GaIrHf in P6̄2m, hexagonal was studied in DFT-r2SCAN, where its density equals 14.64 g cm⁻³, its energy relative to the most stable decomposition products equals -69 meV/atom, its cohesion energy equals 6.37 eV per atom and its density of states at the Fermi level equals 0.31 per eV per atom.
The (011̄2) surface plane of Cu₄RbS₄ in P3̄m1, trigonal was studied in DFT-PBE, where its surface energy γ equals 0.32 J/m².
The (331) surface plane of CuNi₂Sb in Fm3̄m, cubic (no spin) was studied in DFT-r2SCAN, where its surface energy γ equals 1.23 J/m².
InHgPt₂ in P4/mmm, tetragonal was studied in DFT-PBE, where its ΔEf equals -0.18 eV per atom.
Within our DFT code (PBE), the copper Σ5(310) tilt boundary with hafnium as a segregated impurity is found to have a specific grain-boundary energy of -0.244 J/m², an E_seg of -1.47 eV per solute, a grain-boundary embrittlement energy E_emb of -1.34 eV per solute and a weakest-bound solute segregation energy of -1.47 eV.
Within DFT-r2SCAN, TiMgN₂ in R3̄m, rhombohedral is found to have an electronic contribution to the dielectric constant from r2SCAN of 9.98.
Within DFT-r2SCAN, Ga₂In₂Pt₆B in R3̄m, rhombohedral is found to have a mean atomic volume of 17.5 Å³/atom.
Within DFT-r2SCAN, GdOSe in I4/mmm, tetragonal is found to have a net spin moment of 0.00 Bohr magnetons per atom.
Within DFT-PBE, the Σ3(112) grain boundary in tantalum with segregated boron is found to have a specific grain-boundary energy of -0.120 J/m², an E_seg of -0.617 eV per solute, a weakest-bound solute segregation energy of -0.617 eV and a grain boundary excess volume per unit area of 0.320 Å.
H|Si1Ge2Si1|F at +3% strain with 10.5×10¹² electrons per cm² was studied in our DFT code (LDA, charged gate), where its Stark shift of the band gap equals -44 meV.
Within VASP (HSE06 on PBE+U geometries), Ca in a 6 nm thick Ga₁₉In₁₇N₃₆ layer is found to have an energy level above the valence-band maximum (VBM) of 0.5124 eV, a capture barrier for electrons of 0.267 eV, a log10 of the nonradiative SRH lifetime of -6.31 s and a log10 of the internal quantum efficiency (IQE) at 10 A/cm² of 1.85 %.
A neutral O vacancy in SrLaCuO4 in I4mm was studied in DFT-r2SCAN, where its change in total supercell magnetisation on introducing a vacancy equals 0.00 μB.